formula; symmetry; case; method; result
RuMnCsO6; P-31m; -; PBEsol; volume 15.9 Å³/atom
AlLiS2; R3m; -; PBEsol; mean electron mass 0.38 m_e
brownmillerite Fe2Sr2O5; Pbcm; +1.6% uniaxial strain along [010]; SOGGA11; net moment 0.93 μB/atom
Sn3TiS7Se; R3m; +2% uniaxial strain along [0001]; PET-MAD-S 1.6 (machine-learned potential); volume 23.6 Å³/atom